At the RPBE level, a single adsorbed Cu atom on Cu(111) with I coadsorbed at 0.25 ML (remark: not checked against measurements; the added element's arrangement is assumed) shows a lowest-barrier direction's hop activation energy of 0.124 eV. At the r2SCAN+rVV10 level, a single Mo adatom on W(110) with Ag in a quarter of its top layer (remark: not checked against measurements; the added element's arrangement is assumed) shows a lowest-barrier direction's hop activation energy of 1.798 eV and an activation barrier for atomic exchange between the adatom and the surface layer of 1.666 eV.